According to TASK on r²SCAN geometries, SiC (polytype 4H, P63mc) with 7.6×10²⁰ cm⁻³ of V impurities at 1.56% occupancy of the Si sublattice (uncharged dopants in a regular array, each on a quasi-cubic site next to 4 carbon atoms, r2SCAN lattice as before doping, mirror-only site symmetry, SOC ignored) (remark: not checked against measurements; another form is close in energy, and other methods may prefer it) has a mean energy of the minority-spin V d level in the conduction band above the valence band edge of 3.40 eV, a minimum energy of the minority-spin V d band within the conduction band, measured from the valence-band edge of 2.80 eV, a minority-spin V d CB-resonance top, E − E_VBM of 4.18 eV, an occupation of the minority-spin V d state in the CB of 0.0 % and a V-projected weight of the minority-spin V d level within the conduction band of 61 %.